Simulation summary

According to DFT-LDA, rhombohedral ZnSnO3 (zinc tin trioxide) (R32) has a mean electron mass of 0.19 m_e.
At the r2SCAN meta-GGA level, monoclinic Ta3HfN4 (C2/m) shows a density of states within about 0.2 eV of the Fermi level of 0.275 states/eV per atom.
At the HSE06 hybrid DFT level, tetragonal MnNa2RbO4 (I-4) shows a net moment of 0.25 μB/atom.
According to r2SCAN meta-GGA, orthorhombic Pt2Mg4YSr (Amm2) (+2% strain applied along the [100] axis) has a volume of 23.2 Å³/atom.
At the MS0 level, YNi2Sb (P63/mmc) shows a calculated band gap of 0.00 eV.
At the PET-OMAD-S (machine-learned potential) level, rhombohedral Cd3HgSe2Te2 (R3m) ((10-10)-plane biaxial strain: -1%) shows an energy relative to the unstrained cell of 1.233 meV/atom and a mean in-plane stress, positive in tension of -0.619 GPa.
At the evGW0@r²SCAN level, rhombohedral Sc4Ba3O9 (R-3) shows a calculated band gap of 5.58 eV.
According to EAM (force field), hexagonal Al3PtTi2 (P63/mmc) (+3% biaxial (0001) strain at constant perpendicular cell length) (remark: doubtful: it relaxed to a cell whose proportions differ from the given one's by over 8%) has an energy relative to the unstrained cell of 18.24 meV/atom and a mean in-plane stress, positive in tension of 5.645 GPa.
At the DFT (PBEsol) level, α-zinc pyrovanadate (C2/c) (remark: doubtful) shows a hole mass (harmonic mean over directions) of 2.093 m_e.
At the r²SCANh level, La2PbHfO6 (R3) shows a calculated smallest direct gap of 4.170 eV and a median energy of the optical transitions of 8.380 eV.
At the r2SCAN meta-GGA level, cubic ZnFe4Ta (F-43m) shows a bulk modulus of 173 GPa.
At the DFT (PBEsol) level, tetragonal PdFeLaSb2 (P4/nmm) shows a volume of 20.6 Å³/atom.